Simulation summary

According to r2SCAN + a Boltzmann size-effect model, CaNiIn4 (Cmcm) ((111) top surface, current along [10-1], single crystal with fully diffuse surfaces) (remark: not checked against measurements; its bulk resistivity comes from a calculation that missed its lab check) has a line resistivity at 295 K (5 nm CD, aspect ratio 1) of 44.0 μΩ·cm, a line resistivity at 295 K (10 nm CD, aspect ratio 1) of 28.5 μΩ·cm and a line resistivity at 295 K (20 nm CD, aspect ratio 1) of 20.7 μΩ·cm.